First-principles data

double perovskite Ca2CoTeO6 (spin-restricted) was studied in DFT (r2SCAN) (remark: doubtful), where its calculated energy band gap equals 0.00 eV.
Within HISS, HfW3C2N2 (R-3m) is found to have a volume of 10.5 Å^3/atom.